Calculated properties

HSE06+D3 predicts that γ′-AlNi3 has an elastic constant C33 of 274 GPa, an elastic constant C44 of 164 GPa and an elastic constant C66 of 164 GPa. In the lab, AlNi3 (Pm-3m) shows a C44 of 125 GPa (L1_2, single crystal, 298 K).